DFT results

calcium gadolinium copper sulfide CaGdCuS3 (Cmcm) by HSE06 hybrid DFT => calculated least direct gap 2.40 eV